compound & symmetry & case & functional & energy relative to the unstrained cell [meV/atom] & uniaxial stress, positive in tension [GPa] \\
\hline
In3Ga5Sb8 & Pm & +0.5% uniaxial strain along [001] & DFT (PBE) & 0.169 & 0.347 \\
Sc3InAl2N6 & C2 & -2% uniaxial strain along [001] & PET-OMat-S (machine-learned potential) & 4.693 & -7.151 \\